r2SCAN+U+rVV10 run on CuSb₂Xe₄F₂₀ (I4̄, No. 82) finished: EFG Vzz (Cu) = -25.2 ×10²¹ V/m², Cu-site field-gradient asymmetry parameter = 0.00, magnitude of the Cu quadrupole coupling constant = 134 MHz, highest nuclear quadrupole resonance frequency of copper = 66.9 MHz, EFG Vzz (Xe) = 255 ×10²¹ V/m², Xe-site field-gradient asymmetry parameter = 0.01
r2SCAN+rVV10 shifted to the HSE06 gap run on barium magnesium zinc selenide BaMg₂ZnSe₄ (Cmcm, No. 63) finished: refractive index n along [100] at λ = 589 nm = 2.57, refractive index for 589 nm light polarised parallel to the b-axis = 2.55, refractive index along the c axis at 589 nm = 2.57
r2SCAN+rVV10 shifted to the HSE06 gap run on cesium barium phosphide CsBaP₃ (C2/m, No. 12) finished: long-wavelength limit of the optical refractive index n∞ = 2.65, ε∞ = 7.00, real part of the complex refractive index at 589 nm = 2.97, double refraction at long wavelengths = 0.239, birefringence at a wavelength of 589 nm = 0.307, absorption threshold for vertical transitions at α = 1 μm⁻¹ = 1.48 eV
r2SCAN+U run on sodium magnesium cobalt oxide Na₃Mg₂CoO₆ (C2/m, No. 12) finished: hole eff. mass (b direction) = 3.8 m_e, m* of holes at 2° from the a-axis = 4.2 m_e, effective mass of holes at 2° to the ab-plane normal = 14 m_e
DFT (r2SCAN) run on HoNi2Ge2 (I4/mmm) finished: R(450 nm) = 40 %, R(550 nm) = 38 %, R(633 nm) = 42 %, R(650 nm) = 45 %
DFT (r2SCAN) run on intermetallic BaRhZnGa₂ (P4/mmm, No. 123) finished: interband contribution to ε2 at 0.5 eV = 2.2, interband contribution to ε2 at 0.75 eV = 3.2, interband contribution to ε2 at 1 eV = 5.5, interband contribution to ε2 at 1.25 eV = 13, interband contribution to ε2 at 1.5 eV = 16, interband contribution to ε2 at 2 eV = 18
r2SCAN+rVV10 run on CsHgIBr₂ (P2₁/m, No. 11) finished: average Bader volume of Cs = 38.2 Å³, average Bader volume of Hg = 24.8 Å³, average Bader volume of I = 49.8 Å³, average Bader volume of Br = 36.4 Å³
DFT (r2SCAN) run on intermetallic MgCu₅Zn₂ (P4/mmm, No. 123) finished: modulus of rigidity (G) = 32.0 GPa, Young modulus = 88.2 GPa, negative ratio of transverse to axial strain = 0.38, mass per unit volume = 7.71 g/cc, incompressibility K = 119 GPa, Ranganathan–Ostoja-Starzewski anisotropy index = 36